Simulation summary

We ran PBEsol on tetragonal Ti2MgHfAs2 (I4mm, no. 107) and found that its ΔH_f is -0.70 eV per atom.
When tetragonal Cd2TeSO8 (P-4m2, no. 115) is calculated with r2SCAN, the ΔH_f is -1.14 eV per atom.
We ran PET-OMAD-S (machine-learned potential) on rhombohedral Zn3Hg4Te7 (R3m, no. 160) (R3m order with 14% unlike pairs) and found that its ΔH_f is -0.23 eV per atom.
When tetragonal Rh2TiTa (P4/mmm, no. 123) is calculated with r2SCAN, the ΔH_f is -0.56 eV per atom.
When orthorhombic SnHgEuSe4 (Ama2, no. 40) is calculated with PBE+U, the ΔH_f is -1.05 eV per atom.
When cubic CuCo4Ti (F-43m, no. 216) is calculated with PBEsol, the ΔH_f is -0.11 eV per atom.
When tetragonal SnCuPd (P4/nmm, no. 129) is calculated with PBEsol, the ΔH_f is -0.27 eV per atom.
When monoclinic ZnAu4Hf (C2/m, no. 12) is calculated with r2SCAN, the ΔH_f is -0.40 eV per atom.
When orthorhombic TiB4 (Immm, no. 71) is calculated with PBEsol, the ΔH_f is -0.27 eV per atom.
When hexagonal MoClI3 (P6_3mc, no. 186) is calculated with r2SCAN (remark: doubtful: it includes the strain energy of another functional's geometry), the ΔH_f is -0.55 eV per atom.
We ran HSE06 on rhombohedral Cu2Au3 (R-3m, no. 166) and found that its ΔH_f is 0.02 eV per atom.
When MoPt (Pmma) is calculated with LDA (remark: doubtful: it includes the strain energy of another functional's geometry), the ΔH_f is -0.36 eV per atom.
When Sc6FeAl2 (P-62m) is calculated with r2SCAN, the ΔH_f is -0.21 eV per atom.
We ran PBEsol on rhombohedral FeV3TiZr (R3m, no. 160) and found that its ΔH_f is -0.16 eV per atom.
We ran r2SCAN on Ga8PAs4Sb3 (R3m) and found that its ΔH_f is -0.33 eV per atom.
We ran r2SCAN on KLiNb2S6 (R3) and found that its ΔH_f is -1.25 eV per atom.